Computed values

When barium bismuth titanate (BaBi₄Ti₄O₁₅) in P1 is calculated with DFT-r2SCAN, the formation energy is -2.5 eV per atom. We ran DFT-r2SCAN on Ni₄GeAs in Pnma and found that its formation energy is -0.2 eV per atom. We ran DFT-r2SCAN on Ti6Co8Be15 in Fm-3m and found that its formation energy is -0.3 eV per atom. We ran DFT-r2SCAN on BaLaAlHfO₆ in F-43m and found that its formation energy is -3.6 eV per atom. We ran DFT-r2SCAN on Ba₆Ti₄Nb₄O₁₉ in Cm and found that its formation energy is -3.1 eV per atom. When La₃NTe in Cmcm is calculated with r²SCAN+rVV10, the formation energy is -1.3 eV per atom. When KAgCuSbS₄ in I-4 is calculated with HSE06+D3, the formation energy is -0.5 eV per atom. When Co₃Zn₄ in P-3m1 is calculated with DFT-r2SCAN, the formation energy is 0.0 eV per atom.